Task: estimate the DFT-r2SCAN result for Cr<sub>Ce</sub> in cubic CeO<sub>2</sub>.
Answer: Q<sub>Bader</sub>(Cr), q = +2 2.26 e and Q<sub>Bader</sub>(Cr), q = 0 2.01 e